CoAl5 (I4/mcm) was studied in PBEsol, where its elastic stiffness c33 equals 228.0 GPa, its elastic stiffness c44 equals 39.62 GPa, its Hill-averaged Poisson ratio equals 0.293, its polycrystalline P-wave velocity equals 7.087 km s⁻¹, its polycrystalline transverse sound velocity equals 3.837 km s⁻¹ and its Debye temperature from elastic wave velocities equals 514.1 K.
orthorhombic NiSn<sub>4</sub> (Fmmm) was studied in HSE06, where its computed E<sub>gap</sub> equals 0.00 eV.
Within r2SCAN, orthorhombic TiIr (Cmmm) (remark: without LO-TO splitting) is found to have a highest-frequency Γ mode without LO–TO splitting of 306 cm-1.
cubic CrIr<sub>3</sub> (Pm-3m) was studied in vdW-DF2, where its ΔH<sub>f</sub> equals -0.21 eV per atom.
Within PBEsol, orthorhombic Cs<sub>2</sub>PdSe<sub>2</sub> (Immm) (remark: doubtful) is found to have an electron effective mass m* of 0.94 m_e.
monoclinic Na<sub>4</sub>AuI<sub>2</sub>Cl (P2/m) was studied in PBEsol+D3, where its computed min. direct gap equals 2.301 eV.
tetragonal Al<sub>3</sub>P<sub>2</sub>As (P-4m2) was studied in r2SCAN, where its cell volume per atom equals 21.3 Å³ per atom.
monoclinic Sr<sub>2</sub>Hf<sub>3</sub>S<sub>8</sub> (C2/m) was studied in LDA, where its ΔH<sub>f</sub> equals -2.00 eV per atom.
hexagonal YC<sub>8</sub> (P6/mmm) was studied in PBEsol (remark: without LO-TO splitting), where its highest-frequency Γ mode without LO–TO splitting equals 1500 cm-1.
SrMgCo2Si2 (P-3m1) was studied in PET-OMat-S (machine-learned potential), where its lowest zone-centre optic mode frequency (negative when imaginary) equals 105.5 cm-1.
Within N12, trigonal CsRb<sub>2</sub>I<sub>3</sub> (P-3m1) is found to have a total (electronic + ionic) dielectric constant of 5.8.
orthorhombic ordered Ge<sub>0.25</sub>Si<sub>0.75</sub>O<sub>2</sub> (Cmmm) was studied in GW (G0W0 from r2SCAN), where its computed min. direct gap equals 7.203 eV.